Simulation summary

formula & case & method & remark & shortest Cl–Al bond length between adsorbate and surface [Å] & shortest Cl–Ir bond length between adsorbate and surface [Å] & longest Al-Cl bond length in the adsorbate [Å] \\
\hline
AlCl₃(ads) on (Al,Ir)-terminated IrAl(110) with F preadsorbed at 9.8 nm⁻² & cell cross-section 1.02 nm^2 & rev-vdW-DF2 & the surface itself rearranges; the layer rearranges into a lower form than its reference; an adsorbed state may be short-lived; it may split as it lands; the layer has a lower arrangement that the search missed; the search may have missed a lower arrangement of the layer; may include a further rebuilding of the surface & 2.55 & 2.48 & 2.39 \\